Simulation summary

| Crystal | Symmetry | Case | Functional | Remark | Result |
|---|---|---|---|---|---|
| Mn2Y2O7 | Fd-3m | (211) surface, on: anion | r2SCAN+U | - | adsorption energy of atomic hydrogen on a surface anion -2.69 eV |
| Hg4SeS3 | Pmn21 | interstitial H | the study of a defect (r2SCAN+rVV10, against HSE06's band edges) | - | formation energy of the defect with the Fermi level at mid-gap, under growth conditions that favour it 0.43 eV |
| Re2MnOsIr4 | Pmma | - | DFT-r2SCAN | - | calculated electronic band gap 0.00 eV |
| SrSO4 | Cmcm | - | DFT-HSE06 | - | calculated electronic band gap 7.72 eV |
| TiAl2N4H2 | R-3m | - | DFT-r2SCAN | - | cell volume per atom 9.7 Å³/atom |
| Mn5V3Si16 | Fmmm | - | DFT-r2SCAN | - | energy relative to competing phases 35 meV per atom; density of states at the Fermi level 0.14 per eV per atom |
| Ni12Ge12H | Amm2 | without spin polarization | DFT-r2SCAN | - | D_calc 7.84 g/cm3; cohesive energy E_c 4.38 eV atom⁻¹; density of states at the Fermi level 0.434 per eV per atom |
| Nb5Ru3O16 | P1 | (01-1) surface | DFT-r2SCAN | - | surface energy 1.38 J m⁻² |
| CrRhO3 | R-3 | (0001) surface | RPBE | on (0001), nearest to Cr and O | activation barrier E_a for dissociating gaseous CO2 on the surface, calculated with the RPBE functional 1.68 eV; RPBE activation energy for CO2* dissociation 1.87 eV; RPBE transition-state energy for CO2 dissociation 1.68 eV; DFT-RPBE energy of side-by-side CO2 dissociation products 0.72 eV |
| Hg2Ag7 | P-3m1 | - | DFT-r2SCAN | - | cell volume per atom 18.7 Å³/atom |
| InBaAsTe | P21/c | (001) surface | r2SCAN+rVV10 | - | surface energy 0.37 J m⁻² |
| SrLiNaGeO4 | I-4 | (100) surface | DFT-r2SCAN | on (100), nearest to Na and O | r2SCAN H2(g) dissociative chemisorption barrier 0.17 eV; ΔE‡_diss(H2*, r²SCAN) 0.28 eV; E_TS for H2 dissociation in r2SCAN 0.17 eV; adsorption energy ΔE_ads of H2 dissociated into neighboring fragments, calculated with r2SCAN 0.11 eV |
| BeSi34B2C36 | Cm | - | DFT-HSE06 | - | calculated electronic band gap 2.74 eV |
| Ti8Hf5Se12S14 | P-3m1 | - | r2SCAN+rVV10 | the magnetic order is undecided | highest magnetic moment on any atom 0.09 Bohr magnetons; μ_0M_s 0.00 T; spin polarization ratio at the Fermi energy (absolute value) 51 %; lowest energy among non-FM spin configurations, referenced to FM 2 meV per magnetic atom |
| Mg2SeS | R-3m | - | an optimally tuned hybrid (PBE-based, with a spin-orbit correction) | - | calculated E_g,dir − E_g,fund (OT hybrid functional) 0.95 eV |
| Zn2Mg7As2Te6 | P-4m2 | neutral tellurium-site vacancy | r2SCAN+rVV10 | - | net moment change per monovacancy (ΔM_vac) 0.00 Bohr magnetons |
| Zn2Nd2Ba2H | I-4 | - | r2SCAN+rVV10 | - | E_form -0.27 eV atom⁻¹ |
| In4SbP3 | I-42m | - | evGW0 from r2SCAN | - | minimum direct band gap (evGW0) 0.99 eV |
| Ca3B2N4 | Pm-3m | - | r2SCAN+rVV10 | - | net spin moment 0.00 μB/atom |
| SrTe2 | I4/mcm | - | r2SCAN+rVV10 | - | E_form -1.35 eV atom⁻¹ |
| AlAg2Ti2 | I4/mmm | (001) surface | DFT-r2SCAN | - | surface energy 0.96 J m⁻² |
| Be2GeSiAs4 | P21 | - | r2SCAN+rVV10 | - | shear modulus of elasticity 61 GPa; Young's modulus 146 GPa |
| V3C2 | R-3c | - | DFT-PBEsol | - | E_form -0.56 eV atom⁻¹ |
| Be3MgTe4 | Pmc21 | - | r2SCAN+rVV10 | - | B_0 54 GPa |